Ti2WAu (space group Ama2)
functional: HSE
remark: doubtful: the average over energy may be far from the value at the Fermi level itself, and can even change the other way
electronic density of states near the Fermi level (within about 0.2 eV): 0.456 states/eV per atom

intermetallic LiScPtSn (space group F-43m), +1% biaxial strain parallel to (001)
functional: GGA-PBEsol
V/N: 17 Å³/atom

gallium aluminum indium arsenide Ga2AlIn2As5 (space group R3m)
functional: r²SCAN
lowest optical phonon frequency at Γ (imaginary shown as negative): 37.28 1/cm

SrMg3Cu2 (space group P6/mmm)
functional: TPSS
calculated energy band gap: 0.0 eV

CSi9 (space group I-4)
functional: GFN1-xTB (tight binding)
lowest optical phonon frequency at Γ (imaginary shown as negative): 161.1 1/cm

TiNbO4 (space group Cmmm)
functional: GGA-PBEsol
formation energy: -2.9 eV atom⁻¹

intermetallic MgPtCu4 (space group F-43m)
functional: EAM (force field)
G_VRH: 45.97 GPa
Young's modulus (Voigt–Reuss–Hill average): 122.2 GPa
elastic modulus C11: 164.8 GPa
elastic modulus C12: 96.16 GPa
elastic modulus C44: 55.91 GPa
Hill-averaged Poisson ratio: 0.329

KAg2PS4 (space group I-42m)
functional: HSE
formation energy: -0.6 eV atom⁻¹